Computed values

K2Ga2O(BO3)2 (space group P321) | r²SCAN | NLO coefficient d$_{powder}$: 0.38 pm/V | max. d$_{SHG}$ (all polarizations parallel): 0.55 pm/V | nonlinear optical Miller delta δ$_{M}$: 0.105 pm/V
SrTiSi3O9 (space group P-6c2) | r²SCAN | NLO coefficient d$_{powder}$: 0.56 pm/V | max. d$_{SHG}$ (all polarizations parallel): 0.81 pm/V | nonlinear optical Miller delta δ$_{M}$: 0.061 pm/V
β-sodium tetrahydroborate (space group No. 137) | r²SCAN | NLO coefficient d$_{powder}$: 0.00 pm/V | max. d$_{SHG}$ (all polarizations parallel): 0.00 pm/V
AgZn$_{2}$GaO$_{4}$ (space group No. 121) | r²SCAN | NLO coefficient d$_{powder}$: 58.7 pm/V | max. d$_{SHG}$ (all polarizations parallel): 80.2 pm/V | nonlinear optical Miller delta δ$_{M}$: 0.967 pm/V
Cd4Al6O12Te (space group I-43m) | r²SCAN | NLO coefficient d$_{powder}$: 0.85 pm/V | max. d$_{SHG}$ (all polarizations parallel): 1.16 pm/V | refraction index: 1.813 | nonlinear optical Miller delta δ$_{M}$: 0.071 pm/V
MgCdTe2 (space group P3m1) | r²SCAN | NLO coefficient d$_{powder}$: 20.7 pm/V | max. d$_{SHG}$ (all polarizations parallel): 48.0 pm/V | nonlinear optical Miller delta δ$_{M}$: 0.068 pm/V
WMoS4 (space group Amm2) | r²SCAN | NLO coefficient d$_{powder}$: 9.33 pm/V | max. d$_{SHG}$ (all polarizations parallel): 15.2 pm/V | nonlinear optical Miller delta δ$_{M}$: 0.009 pm/V
ordered Mg$_{0.5}$Zn$_{0.5}$Co$_{2}$S$_{4}$ (space group No. 216) | r²SCAN | NLO coefficient d$_{powder}$: 13.9 pm/V | max. d$_{SHG}$ (all polarizations parallel): 18.9 pm/V | refraction index: 3.368 | nonlinear optical Miller delta δ$_{M}$: 0.013 pm/V
rubidium tetraphenylborate (space group No. 121) | r²SCAN | NLO coefficient d$_{powder}$: 0.43 pm/V | max. d$_{SHG}$ (all polarizations parallel): 0.58 pm/V | nonlinear optical Miller delta δ$_{M}$: 0.083 pm/V
GaVO4 (space group I-4) | r²SCAN | NLO coefficient d$_{powder}$: 2.63 pm/V | max. d$_{SHG}$ (all polarizations parallel): 3.60 pm/V | nonlinear optical Miller delta δ$_{M}$: 0.460 pm/V
ordered AlSb$_{0.5}$P$_{0.5}$ (space group No. 115) | r²SCAN | NLO coefficient d$_{powder}$: 25.4 pm/V | max. d$_{SHG}$ (all polarizations parallel): 34.7 pm/V | nonlinear optical Miller delta δ$_{M}$: 0.051 pm/V
Ag$_{2}$ZnSiO$_{4}$ (space group No. 7) | r²SCAN | NLO coefficient d$_{powder}$: 9.45 pm/V | max. d$_{SHG}$ (all polarizations parallel): 22.2 pm/V | nonlinear optical Miller delta δ$_{M}$: 0.335 pm/V
SrCuPS$_{4}$ (space group No. 82) | r²SCAN | NLO coefficient d$_{powder}$: 31.4 pm/V | max. d$_{SHG}$ (all polarizations parallel): 43.0 pm/V | nonlinear optical Miller delta δ$_{M}$: 0.414 pm/V
alpha-calcium borohydride (space group No. 70) | r²SCAN | NLO coefficient d$_{powder}$: 0.00 pm/V | max. d$_{SHG}$ (all polarizations parallel): 0.00 pm/V
BaSrMgSi2O7 (space group P21) | r²SCAN | NLO coefficient d$_{powder}$: 0.20 pm/V | max. d$_{SHG}$ (all polarizations parallel): 0.26 pm/V | nonlinear optical Miller delta δ$_{M}$: 0.035 pm/V
Ca$_{3}$La$_{4}$O$_{9}$ (space group No. 146) | r²SCAN | NLO coefficient d$_{powder}$: 2.50 pm/V | max. d$_{SHG}$ (all polarizations parallel): 3.62 pm/V | nonlinear optical Miller delta δ$_{M}$: 0.111 pm/V
AgGeBO$_{4}$ (space group No. 82) | r²SCAN | NLO coefficient d$_{powder}$: 2.08 pm/V | max. d$_{SHG}$ (all polarizations parallel): 2.84 pm/V | nonlinear optical Miller delta δ$_{M}$: 0.164 pm/V
zinc-blende magnesium selenide (space group No. 216) | r²SCAN | NLO coefficient d$_{powder}$: 2.91 pm/V | max. d$_{SHG}$ (all polarizations parallel): 3.98 pm/V | refraction index: 2.059 | nonlinear optical Miller delta δ$_{M}$: 0.085 pm/V [measured: MgSe (phase not stated): refractive index 2.44 (at 589 nm)]
MoSBr (space group No. 216) | r²SCAN | NLO coefficient d$_{powder}$: 26.4 pm/V | max. d$_{SHG}$ (all polarizations parallel): 36.1 pm/V | refraction index: 2.744 | nonlinear optical Miller delta δ$_{M}$: 0.095 pm/V
BaCaZnP$_{2}$ (space group No. 36) | r²SCAN | NLO coefficient d$_{powder}$: 12.8 pm/V | max. d$_{SHG}$ (all polarizations parallel): 27.2 pm/V | nonlinear optical Miller delta δ$_{M}$: 0.027 pm/V
AlPSe$_{4}$ (space group No. 112) | r²SCAN | NLO coefficient d$_{powder}$: 24.0 pm/V | max. d$_{SHG}$ (all polarizations parallel): 32.8 pm/V | nonlinear optical Miller delta δ$_{M}$: 0.280 pm/V
PrZr$_{3}$F$_{15}$ (space group No. 160) | r²SCAN | NLO coefficient d$_{powder}$: 0.24 pm/V | max. d$_{SHG}$ (all polarizations parallel): 0.38 pm/V | nonlinear optical Miller delta δ$_{M}$: 0.080 pm/V
orthorhombic lanthanum dititanate (space group No. 36) | r²SCAN | NLO coefficient d$_{powder}$: 6.49 pm/V | max. d$_{SHG}$ (all polarizations parallel): 10.8 pm/V | nonlinear optical Miller delta δ$_{M}$: 0.091 pm/V
BeZnSi2As4 (space group I-4) | r²SCAN | NLO coefficient d$_{powder}$: 43.2 pm/V | max. d$_{SHG}$ (all polarizations parallel): 59.0 pm/V | nonlinear optical Miller delta δ$_{M}$: 0.054 pm/V